DFT results

With HSE06, we obtain for Sr2Eu(AsO4)2 [R-3m] a computed direct gap E_g^dir of 2.16 eV.

With r2SCAN+U, we obtain for LiCu2O2 [Pnma] a computed direct gap E_g^dir of 1.65 eV.

With HSE06, we obtain for Rb2Hg2Te2S [C2/m] a computed direct gap E_g^dir of 1.55 eV, a bandgap calculated with spin–orbit coupling (SOC) of 1.10 eV and a computed SOC-corrected minimum direct gap of 1.38 eV.

Calculations on Hg2SbF5 [P1] with HSE06 yield a computed direct gap E_g^dir of 3.15 eV, a bandgap calculated with spin–orbit coupling (SOC) of 3.14 eV and a computed SOC-corrected minimum direct gap of 3.19 eV.

Calculations on CsNiInCl6 [P312] with HSE06 yield a computed direct gap E_g^dir of 5.00 eV.

Calculations on AgICl [C2/m] with HSE06 yield a computed direct gap E_g^dir of 0.50 eV, a bandgap calculated with spin–orbit coupling (SOC) of 0.14 eV and a computed SOC-corrected minimum direct gap of 0.38 eV.

With HSE06, we obtain for U2Se3S [C2/m] a computed direct gap E_g^dir of 2.06 eV.

Calculations on NaTl2PuI6 [R3] with HSE06 yield a computed direct gap E_g^dir of 2.77 eV.